Simulation summary

## Au2Cs2Br3Cl3 in No. 42, (100) biaxial strain, ε = -3.6%
SCAN results
theoretical lowest direct band-gap energy E<sub>dir</sub>: 0.388 eV

## KFe2As2 in I4/mmm, -3% uniaxial strain along [110]
MACE-MPA-0 (machine-learned potential) results
cell volume per atom: 20 Å^3/atom

## ScVCd intermetallic in I4mm
GGA-PBEsol results
formation energy per atom: 0.1 eV/atom

## cesium palladium carbide (Cs<sub>2</sub>PdC<sub>2</sub>) in P-3m1, at 0.5 GPa
HSE06@PBE results
theoretical energy gap: 2.8 eV

## hafnium niobium oxide (Hf<sub>3</sub>NbO<sub>8</sub>) in P-4m2
GGA-PBEsol results
cell volume per atom: 11 Å^3/atom

## Hf3NbN4 in Cmmm
GGA-PBEsol results
remark: without LO-TO splitting
highest optical phonon frequency at Γ: 553 cm⁻¹

## calcium fluoride (CaF<sub>2</sub>) in P4<sub>2</sub>/mnm, at 2.5 GPa
PET-OMat-S (machine-learned potential) results
ΔH relative to the CaF₂-type structure: 77.44 meV/atom

## CuSbS<sub>2</sub>O<sub>8</sub> in Pm
HSE results
remark: doubtful: the step to a band edge, which was taken from another method's bands, may not hold here
theoretical energy gap: 1.5 eV